InAl4Sb5 (space group I-4m2) (-1.6% isotropic strain within the (001) plane) was studied in DFT-PBEsol (remark: doubtful), where its static dielectric constant ε0 equals 14.1. Within DFT-r2SCAN, PbMg4S3Se2 (space group C2/m) is found to have a static dielectric constant ε0 of 27.7. Within DFT-PBEsol, In2Al2P3As (space group P3m1) (remark: doubtful) is found to have a static dielectric constant ε0 of 12.3. Within DFT-r2SCAN, Ba2BiTaO6 (space group C2/m) ([001] axis strained uniaxially by -2%) is found to have a static dielectric constant ε0 of 100.6. Within DFT-r2SCAN, Na7SbO6 (space group R3) is found to have a static dielectric constant ε0 of 8.3. Sc2TaNbO8 (space group C2) was studied in DFT-r2SCAN, where its static dielectric constant ε0 equals 27.2. Within DFT-r2SCAN, KAsF6 (space group R-3) is found to have a static dielectric constant ε0 of 5.2. KRbTl2O2 (space group Cm) was studied in DFT-PBEsol, where its static dielectric constant ε0 equals 10.3. Within DFT-r2SCAN, Ba2MgH6 (space group P-3m1) is found to have a static dielectric constant ε0 of 13.7. Within DFT-PBEsol, CsAuCdSe2 (space group Cmme) ((001) biaxial strain, ε∥ = +1.5%, ε⊥ = 0) is found to have a static dielectric constant ε0 of 12.5. Within DFT-PBEsol, NaYIn2I6 (space group R3) is found to have a static dielectric constant ε0 of 11.3. In experiments on unstrained SiC (6H, P63mc), the static permittivity is 9.7. moissanite-6H (SiC) (+3% isotropic strain within the (11-20) plane) was studied in r²SCAN+D3(BJ), where its static dielectric constant ε0 equals 10.2. In the lab, SrO (Fm-3m) shows a static permittivity of 13. NaCl-type SrO was studied in r²SCAN+D3(BJ), where its static dielectric constant ε0 equals 16.3. CsKRb2Li4Te4 (space group I4mm) ((001) biaxial strain, ε∥ = +1.5%, ε⊥ = 0) was studied in DFT-r2SCAN, where its static dielectric constant ε0 equals 8.8. BaSrCdMoO6 (space group F-43m) (on the lattice of BaSrZnMoO6) was studied in DFT-r2SCAN, where its static dielectric constant ε0 equals 53.2. Mg2HfO4 (space group C2/m) ((100) biaxial strain, ε∥ = -2.25%, ε⊥ = 0) was studied in DFT-r2SCAN, where its static dielectric constant ε0 equals 11.0. When unstrained K0.5Na0.5NbO3 (alloy, perovskite, Amm2) is measured, the static permittivity is 500 (ceramic, 298 K, hot pressed). Within DFT-PBEsol, KNaNb2O6 (space group Pm) (-2.25% isotropic strain within the (001) plane) is found to have a static dielectric constant ε0 of 56.2. Within PBEsol+D3(BJ), NaGaH4 (space group F-43m) is found to have a static dielectric constant ε0 of 11.5. Within DFT-PBEsol, Ba4As2HBr (space group R-3m) (+3% isotropic strain within the (0001) plane) is found to have a static dielectric constant ε0 of 20.3. Zn2Ge3O8 (space group C2/m) was studied in DFT-PBEsol, where its static dielectric constant ε0 equals 11.8. Within DFT-r2SCAN, InGaSSe2 (space group Cc) is found to have a static dielectric constant ε0 of 7.9. Ba2InO3Br (space group P4/nmm) ((001) biaxial strain, ε∥ = +2%, ε⊥ = 0) was studied in DFT-r2SCAN, where its static dielectric constant ε0 equals 28.2. As measured, PbNb2O6 (Amm2) has a static permittivity of 225 (poled ceramic). PbNb2O6 (space group C2/m) was studied in DFT-PBEsol, where its static dielectric constant ε0 equals 28.6. In experiments on GaP (cubic, F-43m) at ambient pressure, the static permittivity is 11.1. Within DFT-r2SCAN, 2H-GaP (at 1 GPa) is found to have a static dielectric constant ε0 of 11.0. When unstrained AlP (zincblende, F-43m) is measured, the static permittivity is 9.8 (298 K). Within DFT-PBEsol, zinc-blende AlP (space group F-43m) (+3% biaxial strain in the (111) plane, other dimensions held) is found to have a static dielectric constant ε0 of 11.0. Within DFT-PBEsol, KLiO (space group P4/nmm) is found to have a static dielectric constant ε0 of 9.7. Mg2HfTiO6 (space group R3) was studied in DFT-r2SCAN, where its static dielectric constant ε0 equals 20.7. Within DFT-r2SCAN, Fr2NaGaCl6 (space group Fm-3m) is found to have a static dielectric constant ε0 of 7.6. Mg2CuGaSe4 (space group I-42m) was studied in DFT-r2SCAN, where its static dielectric constant ε0 equals 8.5. SrBeSbH (space group P3m1) was studied in DFT-PBEsol, where its static dielectric constant ε0 equals 14.0. Within DFT-PBEsol, TlPN2 (space group Fd-3m) (remark: doubtful) is found to have a static dielectric constant ε0 of 74.2. Within DFT-PBEsol, Ga2Se2Te (space group I41md) is found to have a static dielectric constant ε0 of 10.1.